Computed values

orthorhombic Ti3Co2NiGe3 (space group Amm2) by vdW-DF-cx -> electronic density of states near the Fermi level (within about 0.4 eV) 0.839 states/eV per atom, largest atomic spin magnetic moment 0.010 μB
PtSeTe (space group P3m1), Br substituting for Se, 1 in 9 by PBE+D3(BJ) -> electronic density of states near the Fermi level (within about 0.4 eV) 0.359 states/eV per atom